First-principles data

## low-density non-crystalline InGaZnO<sub>4</sub> (mass density 5.24 g/cm³), O vacancy (charge +1; the missing O was bonded to 2 In and 1 Zn; nearest metals Zn at 1.9 Å, In at 2.3 Å, In at 2.5 Å, Ga at 3.1 Å and Ga at 3.8 Å)
HSE results
remark: not checked against measurements; a learned potential made the glass
ΔE vs. the mean of the q+1 and q−1 charge states (state q never stable if ΔE > 0): 0.86 eV